Calculated properties

According to PBEsol on HSE06 geometries, an O vacancy with added 2 H (charge 0; 1.3 Å into the amorphous Al2O3 from the interface; nearest its centre are H at 0.8 Å, H at 1.2 Å and Al at 1.5 Å) in a stack of amorphous Al2O3 on amorphous SiO2 (remark: atoms' shifts narrowly missed their lab check; one small model of the interface) has an initial-state O 1s binding-energy shift caused by the defect (one atom 4.0 Å from the defect's centre) of -0.02 eV.